[DFT-r2SCAN] O monovacancy next to 2 Al substituted for 2 Hf near the interface of amorphous In2O3 capped with amorphous HfO2, 0.0 Å into the amorphous HfO2 from interface 1 (remark: one site in one model; a metastable level in HSE06; the same calculation in HSE06 missed its lab check): transition level above valence band of amorphous In2O3 (+2/+1) = 1.01 eV